DFT results

Within HSE06@PBE, a two-dimensional (2D) nanosheet of Sn2SSe3 [Pc] (2 layers thick) (remark: doubtful) is found to have an ionization energy of 6.5 eV.

Within revTPSS, Sb substituting for P in a sheet of P (3.12% Sb) (remark: doubtful) is found to have an ionization energy of 6.2 eV.